{"formula": "SrYSb (strontium yttrium antimonide)", "sg": "No. 139", "case": "(001)-oriented surface, t_film = 8.6 Å", "xc": "LDA", "work function φ [eV]": 0.90}